Computed values

We ran r2SCAN+U on ScVO3 (#73) and found that its η_OER is 1.39 V, its reaction free energy of the OH* → O* step is 0.29 eV, its free energy of adsorption ΔG_ads of OH is 0.50 eV and its absolute deviation of the OH* → O* reaction free energy from 1.6 eV is 1.31 eV.

We ran r2SCAN+U on Fe9O10 (#2) (face: (1 2 0)) and found that its η_OER is 0.88 V, its reaction free energy of the OH* → O* step is 2.11 eV and its free energy of adsorption ΔG_ads of OH is 0.46 eV.